Simulation summary

BaV2O5 in Pmmn, no. 59; r²SCAN+U; bulk elastic modulus: 69 GPa
MgZrAu2Zn2 in P-3m1, no. 164; DFT (r2SCAN); bulk elastic modulus: 101 GPa
Sc3Pd2Zn7 in R-3m, no. 166; DFT (r2SCAN); bulk elastic modulus: 104 GPa
Au4ZnSn in P2/m; DFT (r2SCAN); bulk elastic modulus: 104 GPa
maghrebite (MgAl2(AsO4)2(OH)2·8H2O); DFT (r2SCAN); bulk elastic modulus: 57 GPa
Zr3Zn4In2 in C2/m, no. 12; DFT (r2SCAN); bulk elastic modulus: 108 GPa
V11CrB8 in P2/m, no. 10; DFT (r2SCAN); bulk elastic modulus: 275 GPa
Cr2Te2Se in R-3m, no. 166; r²SCAN+rVV10; bulk elastic modulus: 37 GPa